Computed values

1. an O vacancy near the interface of amorphous HfO2 on amorphous SiO2 (model 2), 2.6 Å into the amorphous HfO2 from interface 1, total charge 0, reaction: the O vacancy + H2 → 2 H on its cations: DFT-r2SCAN (remark: one path at one site in one model; not checked against measurements) activation barrier in the forward direction 0.62 eV
2. O vacancy near the amorphous Al2O3/amorphous SiO2 interface, 0.5 Å into the amorphous SiO2 from interface 1, total charge +2, reaction: H in the O vacancy + H on a nearby anion → the vacancy + H2: HISS (remark: one path at one site in one model; an end point may not be fully relaxed; not checked against measurements) activation barrier in the forward direction 1.56 eV